Simulation summary

At the HSEsol level, the (010) surface of NiCu4Al2 (Cm, monoclinic) (d_slab = 8.9 Å) shows a N(E) within ~0.2 eV of EF of 0.249 states/eV per atom.

At the DFT-PBEsol level, a (100) thin film of Co3PtPd2 (~11 Å thick, indexed on the ordered crystal's axes, outermost Pd replaced by Ir) shows a N(E) within ~0.2 eV of EF of 1.236 states/eV per atom, a degree of spin polarisation around EF of -53.39 % and a highest spin magnetic moment among all atomic sites of 1.998 μB.

At the DFT-r2SCAN level, Ba2CuO4 (I4/mmm) shows a N(E) within ~0.2 eV of EF of 0.439 states/eV per atom.

According to r2SCAN+rVV10, the (100) surface of W2CoPt (I4/mmm) (7.5 Å film) has a N(E) within ~0.2 eV of EF of 0.812 states/eV per atom.

At the DFT-PBEsol level, the (110) surface of MnNiN2 (I-42d, tetragonal) (d_slab = 6.0 Å) shows a N(E) within ~0.2 eV of EF of 0.580 states/eV per atom.

According to MS0, a (0001) thin film of TaAlSi (approximately 11 Å thick) has a N(E) within ~0.2 eV of EF of 0.480 states/eV per atom.

According to DFT-HSE06, the (101) surface of ScTi2Ga4 (I4/mmm) (12.5 Å film) has a N(E) within ~0.2 eV of EF of 0.593 states/eV per atom.

At the DFT (LDA) level, a 2D form of Cu2VS4 (P-42m, tetragonal) (2 monolayers) shows a N(E) within ~0.2 eV of EF of 0.735 states/eV per atom.

At the DFT-PBEsol level, the (110) surface of Ca2YZn3 (P4/mmm, tetragonal) (d_slab = 7.6 Å) (remark: doubtful) shows a N(E) within ~0.2 eV of EF of 1.013 states/eV per atom.

According to DFT-HSE06, Hf2ZrN (Cmmm, orthorhombic) has a N(E) within ~0.2 eV of EF of 0.323 states/eV per atom and a Fermi-surface average of vF of 5.287 10⁵ m/s.

According to DFT (LDA), Zr2CoGa (P21/m, monoclinic) has a N(E) within ~0.2 eV of EF of 0.842 states/eV per atom.

At the DFT-r2SCAN level, the (001) surface of Cu3ZnAl2 (Imma, orthorhombic) (d_slab = 6.3 Å) (remark: doubtful) shows a N(E) within ~0.2 eV of EF of 0.245 states/eV per atom.